According to r2SCAN+rVV10//rev-vdW-DF2, CHCC* → CH* + C2* on the Al/Cu-terminated η2-CuAl(001) surface, indexed with b < c < a (remark: not checked against measurements) has a reaction energy with each species adsorbed separately of 0.31 eV. At the GGA-PBEsol level, the Σ7 (321)[-111] symmetric tilt grain boundary in bcc W (0 K tensile test along the boundary normal without Poisson contraction, 60-site bicrystal, smallest width 5.5 Å, boundary separation 13 Å, cutoff energy 450 eV, strain referenced to the pristine bicrystal length, tensile positive) (remark: not fully relaxed) shows a σnn(ε = 15%) of 16.5 GPa and a σnn(ε = 18%) of 18.3 GPa. At the optB86b-vdW on r2SCAN geometries level, vacancy-assisted Bi migration in trinickel silicide (Pm-3m) (Bi_Ni + V_Ni start, lowest-energy pair with Bi on the Si site, rich limits from the elemental phases or spontaneous vacancy formation, competing phases ignored) (remark: the same calculation in r2SCAN missed its lab check; an upper bound; diffusion in real samples may be far faster) shows an Ea for diffusion, equilibrium cv, Ni-rich of 2.07 eV and an Ea for diffusion, equilibrium cv, Si-rich of 1.46 eV. At the r2SCAN meta-GGA level, the complex formed by a Ga-on-As antisite and substitutional N on the As site (Ga_{As}–N_{As}) in ZB gallium arsenide (lowest-energy configuration for each charge state) shows a (-/2-) CTL above the VBM of 0.63 eV, a shift per unit pressure of the (-1/-2) defect level measured from the valence band edge, ET − EV of 12 meV/GPa and a pressure dependence of the (-1/-2) level depth below EC, d(EC − ET)/dP of 98 meV/GPa. At the HSE06 hybrid DFT level, the complex formed by substitutional La on the Hf site and substitutional W on the Hf site (La_{Hf}–W_{Hf}) in HZO (Pc) (polar orthorhombic phase, Hf and Zr in alternate (001) planes, charge -2, spin 3/2, about C1 symmetry, nucleus: O with 2 Zr at 2.06 to 2.19 Å, 1 W at 2.16 Å and 1 La at 2.47 Å, 2.16 Å from the atom with the most spin) shows a local p-channel spin population (PAW-sphere projection) of 0.018 electrons. At the r2SCAN meta-GGA level, Ga on Zn's site next to Na on Zn's site in wurtzite ZnO (P63mc) (charge 0, C1 symmetry, local vibrational mode: the highest of 3 found about its light atoms, mostly of atoms other than the defect's Na) (remark: its lab check passed, but had no case like this; the defect has a further local mode, which wasn't calculated) shows a ¹⁶O → ¹⁸O isotope shift of the harmonic frequency for an O atom 2.21 Å from the defect Na atom of -28.6 cm^-1. At the LAK on r2SCAN geometries level, an O atom (bonded to 2 Ga and 1 Zn; 3.31 Å from the defect) at an O vacancy (charge +2; the missing O was bonded to 2 In and 1 Ga; nearest metals In at 1.7 Å, Ga at 2.1 Å, In at 2.5 Å, Ga at 2.8 Å and Zn at 3.0 Å) in amorphous In-Ga-Zn oxide (In:Ga:Zn = 2:3:1) (remark: such values missed their lab check; a learned potential made the glass; includes a lasting rearrangement of the glass) shows a C_Q(¹⁷O) of 5.21 MHz. At the HSE06 on r2SCAN geometries level, InAlP2 (P-4m2) with 6.25% Se substitution for P (1.4×10²¹ cm⁻³) (atomically ordered alloy, neutral dopants on a regular lattice, r2SCAN cell of the dopant-free crystal, SOC off) (remark: not checked against measurements) shows a ratio of doped to pristine band group velocity at the Fermi level, with supercell folding corrected for of 1.05, a band-unfolding weight on the Fermi surface of 92 %, a fraction of the band's weight on selenium at the Fermi surface of 3.7 % and a fraction of the band on the replaced host atom prior to doping, at the Fermi surface of 2.2 %.